Calculated properties

Within r2SCAN+rVV10, Tl3Re2OBr10 [I4/mmm] is found to have a mean Bader basin volume (Tl) of 30.7 Å³, a mean Bader basin volume (Re) of 13.9 Å³, a mean Bader basin volume (O) of 13.2 Å³ and a mean Bader basin volume (Br) of 33.2 Å³.
Within r2SCAN meta-GGA, Ti6NbZn [P4/mmm] is found to have a mean Bader basin volume (Ti) of 14.4 Å³, a mean Bader basin volume (Nb) of 27.0 Å³ and a mean Bader basin volume (Zn) of 22.1 Å³.
MoFe4Rh [F-43m] was studied in r2SCAN meta-GGA, where its mean Bader basin volume (Mo) equals 14.8 Å³, its mean Bader basin volume (Fe) equals 11.0 Å³ and its mean Bader basin volume (Rh) equals 16.8 Å³.
Within r2SCAN+rVV10, C30H28N2O14Zn3 [P-1] is found to have a mean Bader basin volume (N) of 11.3 Å³, a mean Bader basin volume (H) of 5.6 Å³, a mean Bader basin volume (Zn) of 9.0 Å³, a mean Bader basin volume (C) of 9.6 Å³ and a mean Bader basin volume (O) of 15.0 Å³.
La2Cu7Ga3 [P2/m] was studied in r2SCAN meta-GGA, where its mean Bader basin volume (La) equals 21.2 Å³, its mean Bader basin volume (Cu) equals 14.6 Å³ and its mean Bader basin volume (Ga) equals 17.1 Å³.
Co3Ni [Pmm2] was studied in r2SCAN meta-GGA, where its mean Bader basin volume (Co) equals 10.5 Å³ and its mean Bader basin volume (Ni) equals 10.8 Å³.
Mn8Co [I4/mmm] was studied in r2SCAN meta-GGA, where its mean Bader basin volume (Mn) equals 14.0 Å³ and its mean Bader basin volume (Co) equals 14.6 Å³.
Within r2SCAN meta-GGA, LaYCo2 [Amm2] is found to have a mean Bader basin volume (La) of 25.7 Å³, a mean Bader basin volume (Y) of 18.9 Å³ and a mean Bader basin volume (Co) of 23.6 Å³.